Calculated properties

RhIn4 [No. 38] by DFT (r2SCAN) => net spin moment 0.00 Bohr magnetons per atom
La2CuAlO5 [No. 187] by DFT (PBE) => formation energy -2.72 eV/atom
LaPtCu4 [No. 216] by DFT (r2SCAN) => cell volume per atom 15.3 A^3/atom
K3Ir2O7 [No. 139] by DFT (r2SCAN) => bulk modulus K 97 GPa